DFT results

S atom occupying a grain-boundary interstice in hcp Ru, asymmetric 70° boundary, (10 -6 -4 1)/(8 -6 -2 -9), site at rank 55 of 76 in descending stability according to a machine-learned interatomic potential, solute atoms per area 0.99 nm⁻² / RPBE (remark: not checked against measurements) / segregation energy from its most stable site in bulk Ru (negative if bound): -0.94 eV